Simulation summary

## CsNa$_{2}$P (space group Pmmn)
PET-OMAD-S (machine-learned potential) results
lowest zone-centre optic mode frequency (negative when imaginary): 41.49 cm^-1

## YSeI (space group Pmmn), under biaxial strain of -3% in the (001) plane
optB88-vdW results
lowest zone-centre optic mode frequency (negative when imaginary): 39.73 cm^-1

## LiZrIrNi (space group F-43m)
r2SCAN results
lowest zone-centre optic mode frequency (negative when imaginary): 144.6 cm^-1

## Ga$_{4}$B$_{3}$Sb$_{7}$ (space group R3m)
PBEsol results
remark: metallic, and in good metals electrons carry most of the heat; the lattice part leaves out scattering by electrons, so may be too high
lowest zone-centre optic mode frequency (negative when imaginary): 29.83 cm^-1
lattice thermal conductivity κ$_{L}$ along c at 300 K: 14.97 W/(m K)

## β-cristobalite silica (space group I-42d)
non-SCC DFTB (tight binding) results
lowest zone-centre optic mode frequency (negative when imaginary): 135.0 cm^-1

## V$_{2}$Au (space group C2/m), -1.6% strain applied along the [001] axis
r2SCAN results
lowest zone-centre optic mode frequency (negative when imaginary): 96.99 cm^-1

## chalcopyrite CdSnAs2 (space group I-42d), -0.5% biaxial strain in the (100) plane
PBEsol results
lowest zone-centre optic mode frequency (negative when imaginary): 39.06 cm^-1

## Ti$_{3}$NbAl$_{4}$ (space group Pm)
PBEsol results
lowest zone-centre optic mode frequency (negative when imaginary): 147.9 cm^-1

## AuIn3As2Te2 (space group P-4m2), +6.75% shear strain between [110] and [001]
PET-OMat-S (machine-learned potential) results
lowest zone-centre optic mode frequency (negative when imaginary): 19.02 cm^-1

## ordered Sn$_{0.5}$Ge$_{0.5}$ (space group C2/m), pressurized to 2 GPa
PET-MAD-S 1.6 (machine-learned potential) results
lowest zone-centre optic mode frequency (negative when imaginary): 43.08 cm^-1

## Ba$_{2}$Zn (space group I4/mcm)
PBEsol results
lowest zone-centre optic mode frequency (negative when imaginary): 37.14 cm^-1
phonon-limited in-plane resistivity ρ$_{ab}$ at 300 K: 94.22 uOhm cm
phonon-limited resistivity along the c axis at 300 K: 72.42 uOhm cm
dimensionless electron–phonon coupling λ$_{el}$-ph: 0.698
electronic mean free path ℓ at 300 K: 2.454 nm

## Pb$_{5}$SnTe$_{6}$ (space group C2/m), under biaxial strain of +0.75% in the (100) plane
HSE06 results
lowest zone-centre optic mode frequency (negative when imaginary): -27.90 cm^-1